Simulation summary

## K4TeO5 (space group No. 2)
PBE0 results
computed energy gap: 4.22 eV

## PdCoOSe (space group No. 160)
SevenNet-l3i5 (machine-learned potential) results
atomic volume: 15.4 Å^3/atom